First-principles data

At the MACE-MPA-0+D3(BJ) (machine-learned potential) level, SnZrSrBaO$_{6}$ (space group Pmmm) (superlattice with a 1 + 1 repeat) shows a maximum phonon frequency at Γ (simulation cell) of 741.5 cm-1. At the PET-OMAD-S (machine-learned potential) level, WHfO4 (space group Cmmm) shows a maximum phonon frequency at Γ (simulation cell) of 721.3 cm-1. At the SevenNet-0 (machine-learned potential) level, YTaO4 (space group I-4m2) shows a maximum phonon frequency at Γ (simulation cell) of 690.8 cm-1. At the DFT (PBE) level, Ba$_{2}$F$_{2}$IBr (space group P4mm) (superlattice with a 1 + 1 repeat) shows a maximum phonon frequency at Γ (simulation cell) of 248.2 cm-1. At the DFT-LDA level, TiPtSi (titanium platinum silicide) (space group F$\bar{4}$3m) shows a maximum phonon frequency at Γ (simulation cell) of 299.1 cm-1. According to PET-OMAD-S (machine-learned potential), AgAlSeS (space group I212121) (1 + 1 superlattice) has a maximum phonon frequency at Γ (simulation cell) of 417.3 cm-1. According to MACE-MPA-0 (machine-learned potential), scandium aluminate (ScAlO$_{3}$) (space group Cm) has a maximum phonon frequency at Γ (simulation cell) of 709.1 cm-1. According to PET-OMAD-S (machine-learned potential), SnMgSiGeN4 (space group Cm) (1 + 1 superlattice) has a maximum phonon frequency at Γ (simulation cell) of 913.3 cm-1. At the MACE-MPA-0+D3(BJ) (machine-learned potential) level, ZrHfLaCsO$_{6}$ (space group Cm) (superlattice with a 1 + 1 repeat) shows a maximum phonon frequency at Γ (simulation cell) of 742.9 cm-1. At the PET-OMat-S+D3(BJ) (machine-learned potential) level, arsenic sulfoiodide (AsSI) (space group Pnma) shows a maximum phonon frequency at Γ (simulation cell) of 364.7 cm-1. According to MACE-MPA-0 (machine-learned potential), Mo2NiAg (space group Pmm2) has a maximum phonon frequency at Γ (simulation cell) of 209.6 cm-1. At the PET-OMAD-S+D3(BJ) (machine-learned potential) level, Cs2Ca2Br3Cl3 (space group P-6m2) (1 + 1 superlattice) shows a maximum phonon frequency at Γ (simulation cell) of 319.6 cm-1.